We ran r²SCAN-D4//ωB97X-D3(BJ) on the gas-phase dissociation HfCl3(hmds) → HfCl2(hmds) + Cl (hmds: bis(trimethylsilyl)amido) (remark: not checked against measurements) and found that its bond cleavage energy at 0 K is 5.23 eV.

We ran GGA-PBEsol on the band of the C-H stretch of CH bonded to two C and Ru (the higher in wavenumber of 2 such; one mode per cell) at the reacting site after the step Ru(chd)(CO)3 → Ru(chd)(CO)2* + CO (chd = 1,3-cyclohexadiene) on (101) surface of α-cristobalite SiO<sub>2</sub> with 4.9 Q³ silanols/nm² (1.6 nm² per periodic cell) (remark: not checked against measurements; the product may have lower forms) and found that its infrared intensity per cell for polarization perpendicular to the surface is 1.2 km/mol.

When one Ag adatom at the triangular-microfaceted B step of the Hf(0001) surface is calculated with transition-state theory on r²SCAN+rVV10 with PBEsol's prefactor (remark: this method missed its lab check on barriers; the slab's magnetism may be an artefact), the ledge-diffusion hop rate per path along the step bottom at 25 °C is 780000 s⁻¹, the ledge-diffusion hop rate per path along the step bottom at 100 °C is 1.3e+07 s⁻¹, the ledge-diffusion hop rate per path along the step bottom at 250 °C is 3.4e+08 s⁻¹ and the ledge-diffusion hop rate per path along the step bottom at 400 °C is 2.1e+09 s⁻¹.

When the etch step CF4(g) → CF3 (on 1 O) + F (on 1 Ge) (CF4 breaking its C-F bond) on adsorbate-free rutile GeO<sub>2</sub>(110) (A<sub>cell</sub> = 1.07 nm²) is calculated with transition-state theory on rev-vdW-DF2//r²SCAN+rVV10 (remark: not checked against measurements; sensitive to the slab's thickness), the base-10 logarithm of the reaction rate in s⁻¹ per unoccupied site, starting from the gaseous reactant at 1 Torr and 25 °C is -25.6, the base-10 logarithm of the reaction rate in s⁻¹ per unoccupied site, starting from the gaseous reactant at 1 Torr and 250 °C is -13.8, the base-10 logarithm of the reaction rate in s⁻¹ per unoccupied site, starting from the gaseous reactant at 1 Torr and 600 °C is -7.3, the log10 of the rate constant in s⁻¹ for passage from the adsorbed state through the TS at 25 °C is -19.6, the log10 of the rate constant in s⁻¹ for passage from the adsorbed state through the TS at 250 °C is -6.0 and the log10 of the rate constant in s⁻¹ for passage from the adsorbed state through the TS at 600 °C is 1.2.